{"compound": "Zn4TaNbO9", "space_group": "P3c1", "method": "r2SCAN meta-GGA", "theoretical minimum direct energy gap [eV]": 3.326}
{"compound": "cubic cadmium(II) sulfide", "space_group": "F-43m, #216", "system": "uniaxially strained by +2% along [110]", "method": "DFT (PBEsol)", "theoretical minimum direct energy gap [eV]": 0.949, "experiment": "unstrained CdS (sphalerite, F-43m): band gap 2.42 eV (298 K)"}
{"compound": "PbSr2B3P3O15", "space_group": "C2, #5", "method": "HSE06 hybrid DFT", "theoretical minimum direct energy gap [eV]": 6.859}
{"compound": "SrZnBiF", "space_group": "P4/nmm", "method": "HSE06 hybrid DFT", "theoretical minimum direct energy gap [eV]": 0.481}